formula & symmetry & method & remark & result & experiment \\
\hline
Li3Cu3V2O8 & C2/c & r2SCAN & - & density 4.10 g/cm³; energy above competing phases 20 meV/atom; cohesive energy 4.98 eV/atom & - \\
TaTe$_2$Br$_6$ & C2/m, No. 12 & r2SCAN & - & energy of formation -0.77 eV per atom & - \\
anticotunnite caesium selenide & - & rev-vdW-DF2 & - & net moment 0.00 μB per atom & - \\
Y3Co4Si11 & P4mm & r2SCAN & - & net moment 0.00 μB per atom & - \\
wolframite-type ferrous molybdate & P2/c, No. 13 & r2SCAN & - & largest atomic moment 3.63 μB; magnetisation 0.73 T; size of the spin polarisation at Fermi level 100 %; lead of parallel spins over the best other order 18 meV per magnetic atom & - \\
Co$_2$K$_5$F$_{12}$ & C2/m, No. 12 & r²SCAN+U & the magnetic order is undecided & largest atomic moment 3.16 μB; magnetisation 0.11 T; lead of parallel spins over the best other order -2 meV per magnetic atom & - \\
BC$_4$N & P3m1, No. 156 & HSE06 & - & net moment 0.00 μB per atom & - \\
Be2TcN3 & Cm & r2SCAN & - & density 4.92 g/cm³; energy above competing phases 244 meV/atom; cohesive energy 5.29 eV/atom; states at Fermi level 0.11 per eV per atom & - \\
Ta$_2$ZrSi$_6$ & C222, No. 21 & r2SCAN & - & energy of formation -0.48 eV per atom & - \\
silver diphosphide & P2$_1$/c, No. 14 & r²SCAN+rVV10 & - & energy of formation -0.04 eV per atom & formation enthalpy = -11 kcal/mol, or -0.159 eV/atom (298 K) \\
Lu3CuSiS7 & P63 & r²SCANh & - & theoretical least direct gap 3.09 eV; density 6.02 g/cm³; energy above competing phases 20 meV/atom & - \\
SnVF8 & Cmmm & r²SCAN+rVV10 & - & bulk modulus 59 GPa & - \\